First-principles data

[r²SCAN+rVV10] bare Si(001) slab with the (2×1) reconstruction, band of the bend of GeH bonded to three Si (2 modes per cell) at the reacting site after the step AsH3(g) → AsH2* + H* (at the two atoms of one dimer (bare Si and bare Ge)), 2.4 nm² supercell (remark: not checked against measurements; this method's intensities are noisy on Si and Ge, and weak ones by twofold or more; the product may have lower forms): infrared intensity (per cell, field normal to the surface) = 0.2 km/mol
[r²SCAN+rVV10] α-cristobalite SiO2(101) with 4.9 Si-CH3 per nm², band of the antisymmetric C-H stretch of CH3 bonded to Si (16 modes per cell), 1.6 nm² supercell (remark: not checked against measurements): infrared intensity (per cell, field normal to the surface) = 2.0 km/mol